Calculated properties

Dy5Au2Sb (I4/mcm, No. 140), 197Au Mössbauer spectrum by DFT (r2SCAN) => quadrupole splitting (Au) -1.84 mm/s, field gradient Vzz (Au) -16.0 ×10²¹ V/m², field gradient's asymmetry (Au) 0.75
Pt2AuZn (R-3m, No. 166), 197Au Mössbauer spectrum by DFT (r2SCAN) => quadrupole splitting (Au) -0.09 mm/s, field gradient Vzz (Au) -0.89 ×10²¹ V/m², field gradient's asymmetry (Au) 0.00
Y2Ir3Zn (R-3m, No. 166), 193Ir Mössbauer spectrum by DFT (r2SCAN) => quadrupole splitting (Ir) -4.75 mm/s, field gradient Vzz (Ir) -27.8 ×10²¹ V/m², field gradient's asymmetry (Ir) 0.82
SrAu2ZnGa2 (P-3m1, No. 164), 197Au Mössbauer spectrum by DFT (r2SCAN) => quadrupole splitting (Au) 1.06 mm/s, field gradient Vzz (Au) 10.0 ×10²¹ V/m², field gradient's asymmetry (Au) 0.00
Rh2IrPd (R-3m), 193Ir Mössbauer spectrum by DFT (r2SCAN) => quadrupole splitting (Ir) 0.69 mm/s, field gradient Vzz (Ir) 4.50 ×10²¹ V/m², field gradient's asymmetry (Ir) 0.00
HfRhIrSn (F-43m, No. 216), 193Ir Mössbauer spectrum by DFT (r2SCAN) => quadrupole splitting (Ir) 0.03 mm/s, field gradient Vzz (Ir) 0.182 ×10²¹ V/m², field gradient's asymmetry (Ir) 0.00
Y3MgRhIr2In2 (Amm2, No. 38), 193Ir Mössbauer spectrum by DFT (r2SCAN) => quadrupole splitting (Ir) 3.65 mm/s, field gradient Vzz (Ir) 22.4 ×10²¹ V/m², field gradient's asymmetry (Ir) 0.58
LaAu2Ga2 (I4/mmm, No. 139), 197Au Mössbauer spectrum by DFT (r2SCAN) => quadrupole splitting (Au) -0.09 mm/s